Calculated properties

Formula; System; Functional; Remark; Result
α-cristobalite SiO2(101) with a surface Cl concentration of 4.9 × 10¹⁴ atoms/cm²; etch step (*O)3SiCl + HCl(g) → (*O)2SiCl2 + *OH (HCl breaking the Si-O back bond), 1.63 nm² surface cell; HSE06-D3(BJ)//r2SCAN+rVV10 with a ωB97M-V cluster correction; r2SCAN+rVV10 missed its lab check on barriers; "activation barrier relative to the adsorbed reactants 1.70 eV; transition-state energy relative to the separated reactants 1.51 eV; Ea (reverse) 0.65 eV; overall energy barrier (largest rise from any state to a later one) 1.70 eV"
(0001) surface of β-Si3N4 terminated by F (6.0 nm⁻²) and NH (6.0 nm⁻²); "etch step (*N)SiF3 + HF(g) → *NH + SiF4(g) (HF breaking the last Si-N back bond; once the site has reacted with 2 HF), 1.50 nm² surface cell"; HSE06-D3(BJ)//r2SCAN+rVV10; r2SCAN+rVV10 missed its lab check on barriers; "activation barrier relative to the adsorbed reactants 1.24 eV; transition-state energy relative to the separated reactants 0.94 eV; reverse barrier from the adsorbed products 1.93 eV"